harmonic transition-state theory on optB88-vdW//rev-vdW-DF2 predicts that the reaction IrO(cod)* → Ir(cod)* + O* on Ir(111) (cod: 1,5-cyclooctadiene) (remark: the same calculation in rev-vdW-DF2 missed its lab check on barriers) has a log10 of the forward rate constant in s⁻¹ (200 °C) of 12.5, a log10 of the forward rate constant in s⁻¹ (300 °C) of 12.6, a log10 of the forward rate constant in s⁻¹ (400 °C) of 12.7 and a log10 of the backward rate constant in s⁻¹ (300 °C, per site at unit coverages) of 9.7.
r2SCAN+rVV10 predicts that a C atom (in CH2O; bonded to 2 H and O, and to O of the surface) of reacted HCHO (turned into CH3O2 (with OH from the slab, on Hf)) on amorphous HfO$_2$ bearing 6.7 OH groups per square nanometer (coverage 0.84 per nm²) (remark: one small patch, and a learned potential made the glass; other products may be lower) has a shortest bond length C-H of 1.09 Å, a longest bond length C-H of 1.10 Å, a bond length C-O of 1.42 Å, a bond length C-O (to the surface) of 1.39 Å and a height above the adsorbate-free surface's top heavy atom of -0.6 Å.
r2SCAN+rVV10 gives TaCl$_5$/Cl/Si$_{0.5}$Ge$_{0.5}$(100)-(2×1) with 1 ML Cl, i.e. one Cl per surface dimer atom (coverage 0.82 per nm², intact) (remark: one random arrangement of the alloy) a net Bader charge on the adsorbate of -0.04 e and a vacuum level shift on adsorption of 0.18 eV.
DFT-r2SCAN predicts that O interstitial in amorphous In-Ga-Zn-O (In:Ga:Zn = 1:4:1) (at a site where it rests at charge 0 as a peroxide ion, with O bonded to In at 2.19 Å, In at 2.19 Å, and O bonded to Ga at 1.87 Å, In at 2.27 Å) (remark: a learned potential made the glass; not checked against measurements, and a related check on crystals missed; a single hole may be bound too weakly; one site in one model; includes a lasting rearrangement of the glass; a lower form of another sort isn't counted) has an effective correlation energy U of -0.56 eV.
harmonic transition-state theory on RPBE//rev-vdW-DF2 gives the reaction CH2* → CH* + H* on N/Ti-terminated TiN(100) a log10 of the forward rate constant in s⁻¹ (200 °C) of 2.3, a log10 of the forward rate constant in s⁻¹ (300 °C) of 4.1, a log10 of the forward rate constant in s⁻¹ (400 °C) of 5.4 and a log10 of the backward rate constant in s⁻¹ (300 °C, per site at unit coverages) of 9.8.
rev-vdW-DF2 gives Ru(Me-amd)2(CO)2 adsorbed on Ru(10-15) (Me-amd: N,N'-dimethylacetamidinate) (remark: this method missed its lab check on binding energies; some starts fell apart, so it may be short-lived) a harmonic free energy of adsorption at 10 Pa (200 °C) of -3.64 eV, a harmonic free energy of adsorption at 10 Pa (300 °C) of -3.21 eV and a harmonic free energy of adsorption at 10 Pa (400 °C) of -2.77 eV.
transition-state theory on ωB97M(2)//PBE0-D3(BJ) gives the gas-phase reaction PH2(NH2) → PH + NH3 (remark: not checked against measurements; the products need a change of spin) a log10 of the high-pressure rate constant in s⁻¹ (200 °C) of -14.0, a log10 of the high-pressure rate constant in s⁻¹ (300 °C) of -9.2 and a log10 of the high-pressure rate constant in s⁻¹ (400 °C) of -5.8.
ωB97M-V//ωB97X-D3(BJ) predicts that gaseous SF5Br (name: bromopentafluorosulfur) (remark: not checked against measurements) has a vertical ionization energy of 11.59 eV, a vertical electron affinity of 1.28 eV, an adiabatic electron affinity of 2.95 eV and an anion vertical detachment energy of 4.40 eV.
PBEsol ΔSCF on r2SCAN+rVV10 geometries gives a surface W atom (bonded to 10 W, and to N of the adsorbate; 0.1 Å above the adsorbate-free surface's top heavy atom; one of 2 alike) beside intact adsorbed NO on bare W(110) slab (coverage 0.88 per nm²) (remark: its lab check passed, but had no case like this; at best metastable, as a reacted form is lower) a core-level W 4f7/2 binding energy (from the Fermi level, calibrated to one measured line) of 31.25 eV and a core-level W 4f7/2 binding-energy shift (relative to the substrate's own line) of -0.14 eV.
harmonic transition-state theory on r2SCAN+rVV10//rev-vdW-DF2 predicts that the reaction N2H4* → 2 NH2* on Mo(110) precovered with 8.0 O per nm² (1.12 nm² cell) (remark: the same calculation in rev-vdW-DF2 missed its lab check on clean surfaces' barriers) has a log10 of the forward rate constant in s⁻¹ (200 °C) of 6.8, a log10 of the forward rate constant in s⁻¹ (300 °C) of 7.9, a log10 of the forward rate constant in s⁻¹ (400 °C) of 8.6 and a log10 of the backward rate constant in s⁻¹ (300 °C, per site at unit coverages) of -13.5.
HSE06 (partly with r2SCAN force constants) + T-matrix and Boltzmann transport predicts that an As-on-Si substitution in β-silicon nitride (charge -1, As relaxed off the site, like an interstitial beside a vacancy, no free-carrier scattering, averaged over directions) (remark: the same calculation in r2SCAN missed its lab check on dopants that give free carriers; the defect's scattering is probably a little low; may not be converged in the phonon mesh; this method makes the pure crystal's conductivity far too high) has a lattice thermal conductivity at 300 K (1e17 defects/cm³) of 204 W/(m K), a lattice thermal conductivity at 300 K (1e18 defects/cm³) of 198 W/(m K), a lattice thermal conductivity at 300 K (1e19 defects/cm³) of 162 W/(m K), a lattice thermal conductivity at 300 K (1e20 defects/cm³) of 81.9 W/(m K) and a lattice thermal conductivity at 300 K (1e21 defects/cm³) of 30.9 W/(m K).
PBEsol ΔSCF on r2SCAN+rVV10 geometries gives a surface O atom (bonded to Ti, and to Ti of the adsorbate; 0.2 Å below the adsorbate-free surface's top heavy atom) beside the adsorbed product of the step O-H* + Ti(OiPr)4 → O-Ti(OiPr)3* + iPrOH on surface-hydroxylated anatase TiO$_2$(001) (4.7 OH_t/nm²) (coverage 0.78 per nm²) (remark: its lab check passed, but had no case like this; the real surface's full reconstruction is left out; the product may have lower forms) a core-level O 1s binding energy (from the vacuum level of the adsorbate-free surface, calibrated to one measured line) of 535.33 eV and a core-level O 1s binding-energy shift (relative to the substrate's own line) of -0.35 eV.
ωB97M-V//ωB97X-D3(BJ) gives the gas-phase dissociation Si(NH2)(OMe)2⁻ → Si(NH2)(OMe) + OCH3⁻ (remark: not checked against measurements) a dissociation energy at 0 K of 2.44 eV.
harmonic transition-state theory on r2SCAN+rVV10//rev-vdW-DF2 gives the reaction Rh(C2H4)2(Cp)* → Rh(cyclo[CCHCHCHCH])(C2H4)2* + H* on Rh(111) precovered with 12.7 H per nm² (1.57 nm² cell) (remark: the same calculation in rev-vdW-DF2 missed its lab check on clean surfaces' barriers; any barrier to entering the layer is left out; the slab's lower magnetic state isn't used; may be too fast, as any rise to the separated fragments isn't counted) a log10 of the reaction probability per collision from the gas (300 °C, if the layer doesn't block it) of 0.0.
r2SCAN molecular dynamics gives one impact of a neutral 56 eV Ar atom on graphite cut parallel to the (0001) plane (incident along the normal, on a line that passes 0.70 Å from C at the top and 0.72 Å from C at the top, slab at 0 K, depths below the host's highest atom, negative above it) (remark: the total energy wasn't well conserved; one trajectory, not a mean) a gain in potential energy (at 0.8 fs) of -0.02 eV, a gain in potential energy (at 4.7 fs) of 0.31 eV, a gain in potential energy (at 8.7 fs) of 3.05 eV, a gain in potential energy (at 13 fs) of 13.50 eV, a gain in potential energy (at 17 fs) of 24.68 eV and a gain in potential energy (at 18.2 fs) of 25.73 eV.
DFT-r2SCAN gives an extra Mg atom in porous organosilicate glass (SiCOH) with two methyl groups to three Si (charge +2, mean over cells) (remark: the glass is a bond-switching model) a Bader charge of Mg (at the start of migration) of 1.78 e, a net spin moment (at the start of migration) of 0 μB, a distance from Mg to its nearest atom (at the start of migration) of 2.04 Å and a strain energy of the glass (at the start of migration) of 2.35 eV.
HSE06 on r2SCAN geometries gives an O atom (bonded to 3 In; 2.77 Å from the defect) at an O vacancy holding two H (charge +2; as one H on metal and a hydroxyl; the missing O was bonded to 3 In; nearest metals In at 2.1 Å, In at 2.5 Å, Zn at 2.8 Å, In at 2.9 Å and Zn at 3.4 Å) in amorphous InGaZnO_x (In/Ga/Zn molar ratio 4/2/3) (remark: such values missed their lab check; a learned potential made the glass) a quadrupole coupling C_Q of ¹⁷O of 5.91 MHz.
PBE0-D3(BJ) predicts that the gas-phase reaction Mo(O)HCl2 → MoOCl + HCl has a magnitude of the transition state's imaginary frequency of 894 cm-1, a Mo-H distance in the transition state (breaking bond) of 2.614 Å, a Mo-Cl distance in the transition state (breaking bond) of 2.412 Å and a Cl-H distance in the transition state (forming bond) of 1.324 Å.
LAK on r2SCAN geometries predicts that InAs (space group F-43m) doped with 5.6×10²⁰ cm⁻³ Ge occupying 3.12% of the As sublattice (periodic array of neutral dopants, at the undoped r2SCAN+rVV10 lattice, no spin-orbit coupling) (remark: not checked against measurements) has a dopant scattering potential for holes (rms matrix element times cell volume, between states 0.52 Å⁻¹ apart and 0.24 eV from the band edge) of 96 eV Å³.
ωB97M-V//ωB97X-D3(BJ) gives the gas-phase dissociative ionization e⁻ + W(iPr)Cl5 → WCl5⁺ + iPr + 2 e⁻ (remark: not checked against measurements) a thermochemical threshold energy at 0 K of 9.51 eV.
r2SCAN ΔSCF on r2SCAN+rVV10 geometries predicts that a surface Si atom (bonded to H and 2 Si, and to C of the adsorbate; 0.1 Å above the adsorbate-free surface's top heavy atom) beside reacted ZnMe2 (split into CH3Zn (on Si) and CH3 (on Si)) on H–Si(100)(2×1) with one Si–H bond per dimer atom (coverage 0.85 per nm²) (remark: its lab check passed, but had no case like this; other products may be lower) has a core-level Si 2p3/2 binding energy (from the vacuum level of the adsorbate-free surface, calibrated to one measured line) of 104.37 eV, a core-level Si 2p3/2 binding-energy shift (relative to the substrate's own line) of 0.52 eV, an initial-state part of the Si 2p3/2 shift (relative to the substrate's own line) of 0.03 eV and a final-state (screening) part of the Si 2p3/2 shift (relative to the substrate's own line) of 0.49 eV.
optB88-vdW//rev-vdW-DF2 gives the reaction Mo((CH3)3CN)2(NH2)* → Mo((CH3)3CNH)((CH3)3CN)(NH)* on Mo/N-terminated β-Mo2N(001) (remark: this method puts whole depositions too far uphill; the program warned about an electronic state) a reaction energy (each species adsorbed separately) of 0.20 eV.
LC-ωPBE-D3(BJ)/SMD//B3LYP-D4 with no outer waters predicts that the aqueous conversion of [Mn(HPO4)(H2O)5] (octahedral, sextet, ligand bound by 1 phosphoryl O, protonated at phosphoryl O) to [Mn(HPO4)(H2O)4] (octahedral, sextet, ligand bound by 2 phosphoryl O, protonated at phosphoryl O) (balanced by liquid water; ligand, in any protonation state: phosphate) (remark: not checked against measurements) has a standard Gibbs energy change at 25 °C of 4.5 kJ/mol.
LAK on r2SCAN geometries predicts that an O atom (bonded to 2 In and 1 Ga; 2.89 Å from the defect) at an O vacancy holding two H (charge 0; as two H on metals; the missing O was bonded to 2 In, 1 Ga and 1 Zn; nearest metals Ga at 2.0 Å, In at 2.4 Å, Zn at 2.4 Å, In at 2.5 Å and In at 3.2 Å) in amorphous InGaZnO_x (In/Ga/Zn molar ratio 4/1/1) (remark: such values missed their lab check; a learned potential made the glass) has a quadrupole coupling C_Q of ¹⁷O of 4.57 MHz.